Simulation summary

compound, symmetry, system, functional, remark, formation energy from the elements [eV/atom]
monoclinic InIrBa2O6, "C2/m, No. 12", -, DFT (r2SCAN), doubtful: it includes the strain energy of another functional's geometry, -2.08
tetragonal Ir6CrHf, "P4/mmm, No. 123", -, hybrid DFT (HSE06), doubtful: it includes the strain energy of another functional's geometry, -0.50
Sn3GeSi10, R3m, -, SevenNet-l3i5 (machine-learned potential), -, 0.13
orthorhombic Fe3C2, "Cmcm, No. 63", -, rev-vdW-DF2, doubtful: it includes the strain energy of another functional's geometry, 0.11
orthorhombic InBiPb2S5, "Cmc2_1, No. 36", -, DFT (r2SCAN), -, -0.62
tetragonal Re4W2Ti, "I4mm, No. 107", -, r2SCAN+rVV10, doubtful: it includes the strain energy of another functional's geometry, -0.05
K2In3, I4/mmm, -, DFT (PBEsol), -, -0.14
rhombohedral Ga3In2P4As, "R3m, No. 160", -, PET-OMAD-S (machine-learned potential), -, -0.27
monoclinic PbRb2Br4, "C2/m, No. 12", -, PET-MAD-S 1.6 (machine-learned potential), doubtful: it relaxed to a cell whose proportions differ from the given one's by over 8%, -1.73
trigonal RuCrMo2N4, "P3m1, No. 156", "P3m1 ordering, 4% unlike pairs", DFT (r2SCAN), -, -0.23
monoclinic CdAgSr2, "P2_1/m, No. 11", -, DFT (PBEsol), -, -0.28
Sr2Zn3Ga4Si, P-4m2, -, TM, doubtful: it includes the strain energy of another functional's geometry, -0.35
monoclinic SnGe5SeTe5, "Pm, No. 6", -, DFT (r2SCAN), -, -0.08
tetragonal Bi2Ca2SrBaO, "I4mm, No. 107", -, DFT (PBEsol), -, -1.61
orthorhombic CO2 (carbon dioxide), "Cmce, No. 64", -, rev-vdW-DF2, -, -1.38
trigonal Al3AgNi2, "P3m1, No. 156", -, AM05, -, -0.20
tetragonal Bi2Tl2Ca, "I4/mmm, No. 139", -, hybrid DFT (HSE06), -, -0.25
monoclinic In3Pt7, "C2/m, No. 12", -, r2SCAN-L, doubtful: it includes the strain energy of another functional's geometry, -0.41
cubic PtW3, "Pm-3n, No. 223", -, r2SCAN-L, -, 0.07
orthorhombic InAl3As3Bi, "Amm2, No. 38", -, DFT (r2SCAN), -, -0.39
monoclinic Zn2BaRb2S4, "C2/m, No. 12", -, DFT (PBEsol), -, -1.24
orthorhombic Zr3CdN, "Cmcm, No. 63", -, hybrid DFT (HSE06), -, -0.89
LuNiGa5, P4/mmm, -, hybrid DFT (HSE06), -, -0.48
tetragonal TaLaN2O, "P4mm, No. 99", -, DFT (PBEsol), -, -2.06
trigonal TiWSi2C4, "P3m1, No. 156", "P3m1 ordering, 30% unlike pairs", hybrid DFT (HSE06), doubtful: it includes the strain energy of another functional's geometry, 0.07
monoclinic TaCo2N3, "C2/m, No. 12", -, SevenNet-0 (machine-learned potential), -, -0.16
Be2CuInTe4, I-42m, -, SevenNet-l3i5 (machine-learned potential), -, -0.29
tetragonal Cd8Ni, "I4/mmm, No. 139", -, MACE-MPA-0 (machine-learned potential), -, 0.05
orthorhombic ScPO4 (scandium orthophosphate), "Cmcm, No. 63", -, DFT (r2SCAN), -, -3.15
FeCo4In5, P4/mmm, -, DFT (r2SCAN), -, 0.19
tetragonal Al2GaMn, "I4/mmm, No. 139", -, DFT (PBEsol), -, -0.17
cubic Ag3Ta, "Fm-3m, No. 225", -, DFT (PBEsol), -, 0.39